r2SCAN+rVV10 with the gap of HSE06, with independent particles gives PtIrHfLuSb2 (R3m, no. 160) (gap: HSE06, wavelength: 273, period: 100, width: 30, height: 150) an optical constant n of the film at a wavelength of 273 nm of 3.11 and a film extinction coefficient at 273 nm of 2.38.
r2SCAN, with independent particles predicts that Au4HfSc (P4/mmm, no. 123) (gap: HSE06, wavelength: 273, period: 110, width: 33, height: 165) has an optical constant n of the film at a wavelength of 273 nm of 2.74 and a film extinction coefficient at 273 nm of 2.13.
r2SCAN with the gap of HSE06, with independent particles gives Nb2Bi3LaPbO11Te (P21, no. 4) (gap: HSE06, wavelength: 273, period: 110, width: 33, height: 165) an optical constant n of the film at a wavelength of 273 nm of 3.10 and a film extinction coefficient at 273 nm of 1.34.